Calculated properties

| formula | symmetry | case | method | remark | result |
|---|---|---|---|---|---|
| ScAlO3 | Pm-3m | - | DFT (LDA) | doubtful: it includes the strain energy of another functional's geometry | enthalpy of formation -3.26 eV/atom |
| V2Ni3Pd3 | #59 | (2,2) superlattice | DFT (r2SCAN) | - | average volume per atom 12.7 Å³ per atom |
| HfZrNb2 | Cmm2 | - | DFT-PBEsol | - | enthalpy of formation 0.08 eV/atom |
| TiPt2Se6 | #148 | - | rev-vdW-DF2 | - | DOS near E_F (about ±0.4 eV) 0.577 states/eV per atom |
| rutile TiO2 | #136 | - | hybrid DFT (HSE06) | - | median of the optical transition energies 7.404 eV |
| NbRuIrCu | #47 | - | DFT-PBEsol | - | enthalpy of formation -0.23 eV/atom |
| NbNi3 | #194 | - | DFT-PBEsol | - | calculated energy band gap 0.00 eV |
| Sc3Bi2Te | #164 | - | PET-OMAD-S (machine-learned potential) | - | G_Hill 38.35 GPa; modulus of elasticity (Hill average) 95.98 GPa; elastic tensor component C11 113.0 GPa; elastic tensor component C12 32.13 GPa; elastic tensor component C13 48.07 GPa; elastic tensor component C33 96.27 GPa |